Simulation summary

Cu₂ZnHfS₄ (space group I4̄2m, no. 121), +0.8% (001) biaxial strain; PBEsol; volume: 19.3 Å³ per atom
K2Cd2SPo2 (space group C2/m); PBEsol; bulk modulus: 17 GPa
ZnAlInO₄ (space group Imma, no. 74); SevenNet-0 (machine-learned potential); formation energy: -2.03 eV per atom
Mo₃W₅ (space group Pmm2, no. 25); r²SCAN; density: 15.62 g/cm³; mean distance to the nearest neighbour: 2.593 Å; lattice constant a: 5.026 Å; lattice constant b: 5.063 Å; lattice constant c: 5.044 Å; mean distance from the Mo site to its 14 nearest neighbours: 2.932 Å